Calculated properties

At the DFT-r2SCAN level, substitutional Ca on the Ta site in M-YTaO4 (C2/c, #15) (1 in 4) shows an a of 7.264 Å, a b of 11.02 Å, a unit-cell parameter c of 5.268 Å, an average distance from the impurity site to the 4 nearest atoms of 2.272 Å and a volume change per atom of 3.712 %. According to DFT-r2SCAN, substitutional Ag on the Cu site in NbCo2Cu (Fm-3m, #225) (1 in 8) has an a of 5.824 Å, an average distance from the impurity site to the 8 nearest atoms of 2.583 Å and a volume change per atom of 1.341 %. At the DFT-PBEsol level, substitutional Cd on the Mg site in SrMgTiPt2 (I-4m2, #119) (1 in 5) shows a substitutional energy of 0.61 eV. At the MEAM (force field) level, the (001) surface plane of Pd8Cu3 (C2/m, #12) (9.4 Å film) shows an E_surf of 1.76 J/m2. At the DFT-PBEsol level, the (100) surface of SrGeV2O8 (C2/m) (8.4 Å film) shows an E_surf of 1.74 J/m2. According to DFT-HSE06, the (100) surface plane of EuFCl (P4/nmm, #129) (6.0 Å film) has a computed band gap of 2.58 eV. At the DFT-r2SCAN level, the (010) surface plane of Cd2Hg2STe3 (Cm, #8) (6.7 Å film) shows an IP of 5.44 eV. At the DFT (LDA) level, substitutional Se on the P site in AgPS4 (P-1, #2) (1 in 6) shows a computed largest energy gap near the Fermi level of 0.232 eV and a computed energy separation between the highest filled and lowest empty states of 0.000 eV.